DFT results

According to r2SCAN, tetragonal Hf3Pt12Ga (space group P4/mmm, no. 123) has a wavelength at the reflectance minimum of 510 nm and a reflectivity at the dip of 53 %.
According to r2SCAN, pyrite-type CuS2 has a wavelength at the reflectance minimum of 610 nm and a reflectivity at the dip of 4 %.
According to r2SCAN, BaMg2Zn4Al (space group R-3m) has a wavelength at the reflectance minimum of 410 nm and a reflectivity at the dip of 67 %.
At the r2SCAN level, hexagonal YRh3Si2 (space group P6/mmm, no. 191) shows a wavelength at the reflectance minimum of 420 nm and a reflectivity at the dip of 37 %.